Computed values

Mg3MnN3 (Cmcm), neutral Mn vacancy, 28-atom cell, from the pure elements by r2SCAN → formation energy 5.13 eV
Nb2Rh3Ni3 (Pmmm), neutral Ni-on-Rh antisite (site 1 of 3), 32-atom cell, from the pure elements by HSE06 (remark: doubtful: it includes the strain energy of another functional's geometry) → formation energy 0.80 eV